DFT results

## HoNiPb (space group Pnma, no. 62)
GGA-PBE results
V/N: 21.1 Å3/atom

## RuPt (space group P-6m2, no. 187)
PET-MAD-S 1.6 (machine-learned potential) results
V/N: 14.4 Å3/atom

## ScY2AlO6 (space group P-6m2)
GGA-PBE results
V/N: 12.9 Å3/atom

## TiNbGe2Si2 (space group F222), -1% uniaxial strain along [010]
PET-MAD-S 1.6 (machine-learned potential) results
V/N: 15.0 Å3/atom